Computed values

Au2O6RuSc (No. 38) / r²SCAN / net magnetic moment μ 0.00 μ_B/atom
AlFeN4ScV (No. 8) / r²SCAN / net magnetic moment μ 0.00 μ_B/atom
AuO2Ru (No. 12) / r²SCAN / net magnetic moment μ 0.00 μ_B/atom
CuGe2Sb2 (No. 164) / r2SCAN+rVV10 / net magnetic moment μ 0.00 μ_B/atom